Relaxed structures from a DFT study of O2 adsorbed on fluorinated MgO(111), with 13.1 bridging F per nm²

They can include metastable forms and reference structures, such as a clean host or a free molecule. Learned potentials proposed many of the starting structures, and made any amorphous part.

A slab (F24Mg36O26, net moment 2 μB), relaxed in r2SCAN+rVV10 with the first 24 atoms held:
86
Lattice="10.2758 0 0 -5.1379 8.8991 0 0 0 24" pbc="T T F"
F 3.424 0.003 5
F 8.561 0.003 5
F 0.855 1.486 5
F 5.992 1.486 5
F -1.715 2.969 5
F 3.424 2.969 5
F 0.855 4.452 5
F 5.992 4.452 5
F -1.714 5.936 5
F 3.424 5.936 5
F -4.283 7.419 5
F 0.855 7.419 5
Mg -0.002 0.003 5.961
Mg 5.136 0.003 5.961
Mg 2.567 1.486 5.961
Mg 7.705 1.486 5.961
Mg -0.002 2.969 5.961
Mg 5.136 2.969 5.961
Mg -2.571 4.452 5.961
Mg 2.567 4.452 5.961
Mg -0.002 5.936 5.961
Mg 5.136 5.936 5.961
Mg -2.571 7.419 5.961
Mg 2.567 7.419 5.961
O 1.711 0.003 7.177
O 6.849 0.003 7.177
O -0.858 1.486 7.177
O 4.28 1.486 7.177
O 1.711 2.969 7.177
O 6.849 2.969 7.177
O -0.858 4.452 7.177
O 4.28 4.452 7.177
O -3.427 5.936 7.177
O 1.711 5.936 7.177
O -0.858 7.419 7.177
O 4.28 7.419 7.177
Mg 3.423 0.003 8.388
Mg 8.561 0.003 8.389
Mg 0.854 1.486 8.389
Mg 5.992 1.486 8.389
Mg -1.714 2.969 8.389
Mg 3.423 2.969 8.388
Mg 0.855 4.452 8.388
Mg 5.992 4.452 8.389
Mg -1.715 5.936 8.388
Mg 3.423 5.936 8.389
Mg -4.284 7.419 8.389
Mg 0.854 7.419 8.389
O -0.002 0.003 9.6
O 5.136 0.002 9.6
O 2.567 1.486 9.6
O 7.705 1.486 9.6
O -0.002 2.969 9.6
O 5.136 2.969 9.6
O -2.571 4.453 9.6
O 2.567 4.452 9.601
O -0.002 5.936 9.6
O 5.136 5.936 9.6
O -2.571 7.419 9.601
O 2.567 7.419 9.6
Mg 1.711 0.003 10.816
Mg 6.849 0.002 10.816
Mg -0.858 1.485 10.816
Mg 4.279 1.486 10.815
Mg 1.711 2.969 10.816
Mg 6.848 2.97 10.817
Mg -0.858 4.453 10.815
Mg 4.28 4.452 10.816
Mg -3.427 5.936 10.816
Mg 1.711 5.936 10.816
Mg -0.858 7.419 10.816
Mg 4.28 7.418 10.816
F 3.424 0.003 11.777
F 8.561 0.003 11.776
F 0.854 1.486 11.777
F 5.991 1.485 11.774
F -1.713 2.97 11.774
F 3.423 2.969 11.777
F 0.854 4.452 11.777
F 5.992 4.453 11.776
F -1.714 5.935 11.777
F 3.423 5.935 11.777
F -4.283 7.419 11.777
F 0.854 7.419 11.777
O 6.992 2.728 14.347
O 7.59 1.682 14.386

A slab (F24Mg36O26, net moment 2 μB), relaxed in r2SCAN+rVV10 with the first 24 atoms held:
86
Lattice="10.2758 0 0 -5.1379 8.8991 0 0 0 24" pbc="T T F"
F 3.424 0.003 5
F 8.561 0.003 5
F 0.855 1.486 5
F 5.992 1.486 5
F -1.715 2.969 5
F 3.424 2.969 5
F 0.855 4.452 5
F 5.992 4.452 5
F -1.714 5.936 5
F 3.424 5.936 5
F -4.283 7.419 5
F 0.855 7.419 5
Mg -0.002 0.003 5.961
Mg 5.136 0.003 5.961
Mg 2.567 1.486 5.961
Mg 7.705 1.486 5.961
Mg -0.002 2.969 5.961
Mg 5.136 2.969 5.961
Mg -2.571 4.452 5.961
Mg 2.567 4.452 5.961
Mg -0.002 5.936 5.961
Mg 5.136 5.936 5.961
Mg -2.571 7.419 5.961
Mg 2.567 7.419 5.961
O 1.711 0.003 7.177
O 6.849 0.003 7.177
O -0.858 1.486 7.177
O 4.28 1.486 7.177
O 1.711 2.969 7.177
O 6.849 2.969 7.177
O -0.858 4.452 7.177
O 4.28 4.452 7.177
O -3.427 5.936 7.177
O 1.711 5.936 7.177
O -0.858 7.419 7.177
O 4.28 7.419 7.177
Mg 3.424 0.003 8.388
Mg 8.561 0.003 8.388
Mg 0.854 1.486 8.389
Mg 5.992 1.486 8.389
Mg -1.714 2.969 8.388
Mg 3.423 2.969 8.389
Mg 0.854 4.452 8.388
Mg 5.992 4.452 8.388
Mg -1.714 5.936 8.388
Mg 3.423 5.936 8.388
Mg -4.284 7.419 8.388
Mg 0.854 7.419 8.388
O -0.002 0.003 9.6
O 5.136 0.002 9.599
O 2.567 1.486 9.6
O 7.705 1.486 9.6
O -0.002 2.969 9.6
O 5.136 2.969 9.6
O -2.571 4.452 9.6
O 2.567 4.452 9.6
O -0.002 5.935 9.6
O 5.136 5.936 9.599
O -2.571 7.419 9.6
O 2.567 7.419 9.6
Mg 1.711 0.003 10.816
Mg 6.849 0.002 10.814
Mg -0.858 1.486 10.816
Mg 4.279 1.486 10.816
Mg 1.71 2.969 10.816
Mg 6.849 2.969 10.816
Mg -0.858 4.452 10.816
Mg 4.279 4.452 10.816
Mg -3.427 5.936 10.814
Mg 1.711 5.935 10.816
Mg -0.858 7.419 10.816
Mg 4.28 7.419 10.816
F 3.424 0.003 11.777
F 8.561 0.003 11.776
F 0.854 1.486 11.776
F 5.992 1.484 11.774
F -1.714 2.969 11.776
F 3.423 2.969 11.776
F 0.854 4.453 11.776
F 5.992 4.454 11.774
F -1.715 5.936 11.776
F 3.424 5.936 11.776
F -4.283 7.419 11.776
F 0.855 7.419 11.776
O 5.359 2.968 14.38
O 6.565 2.969 14.357

A slab (F24Mg36O26, net moment 2 μB), relaxed in r2SCAN+rVV10 with the first 24 atoms held:
86
Lattice="10.2758 0 0 -5.1379 8.8991 0 0 0 24" pbc="T T F"
F 3.424 0.003 5
F 8.561 0.003 5
F 0.855 1.486 5
F 5.992 1.486 5
F -1.715 2.969 5
F 3.424 2.969 5
F 0.855 4.452 5
F 5.992 4.452 5
F -1.714 5.936 5
F 3.424 5.936 5
F -4.283 7.419 5
F 0.855 7.419 5
Mg -0.002 0.003 5.961
Mg 5.136 0.003 5.961
Mg 2.567 1.486 5.961
Mg 7.705 1.486 5.961
Mg -0.002 2.969 5.961
Mg 5.136 2.969 5.961
Mg -2.571 4.452 5.961
Mg 2.567 4.452 5.961
Mg -0.002 5.936 5.961
Mg 5.136 5.936 5.961
Mg -2.571 7.419 5.961
Mg 2.567 7.419 5.961
O 1.711 0.003 7.177
O 6.849 0.003 7.177
O -0.858 1.486 7.177
O 4.28 1.486 7.177
O 1.711 2.969 7.177
O 6.849 2.969 7.177
O -0.858 4.452 7.177
O 4.28 4.452 7.177
O -3.427 5.936 7.177
O 1.711 5.936 7.177
O -0.858 7.419 7.177
O 4.28 7.419 7.177
Mg 3.423 0.003 8.388
Mg 8.561 0.003 8.388
Mg 0.854 1.486 8.389
Mg 5.992 1.486 8.388
Mg -1.715 2.969 8.388
Mg 3.423 2.969 8.389
Mg 0.854 4.452 8.388
Mg 5.992 4.452 8.388
Mg -1.714 5.936 8.388
Mg 3.423 5.936 8.388
Mg -4.284 7.419 8.388
Mg 0.854 7.419 8.388
O -0.002 0.003 9.6
O 5.136 0.003 9.6
O 2.567 1.486 9.6
O 7.705 1.486 9.6
O -0.002 2.969 9.6
O 5.136 2.969 9.6
O -2.571 4.452 9.599
O 2.567 4.452 9.6
O -0.002 5.936 9.6
O 5.136 5.936 9.6
O -2.571 7.419 9.6
O 2.567 7.419 9.599
Mg 1.711 0.003 10.816
Mg 6.849 0.004 10.814
Mg -0.858 1.486 10.816
Mg 4.28 1.486 10.816
Mg 1.711 2.969 10.816
Mg 6.849 2.969 10.816
Mg -0.858 4.452 10.815
Mg 4.28 4.452 10.816
Mg 1.711 5.935 10.815
Mg 6.848 5.936 10.814
Mg -0.859 7.42 10.815
Mg 4.28 7.419 10.816
F 3.423 0.003 11.776
F 8.561 0.003 11.776
F 0.854 1.486 11.776
F 5.993 1.486 11.776
F -1.715 2.97 11.776
F 3.424 2.969 11.776
F 0.855 4.452 11.776
F 5.992 4.453 11.776
F -1.716 5.935 11.774
F 3.423 5.936 11.776
F -4.284 7.418 11.776
F 0.856 7.42 11.774
O -0.104 6.12 14.378
O -0.704 7.165 14.361
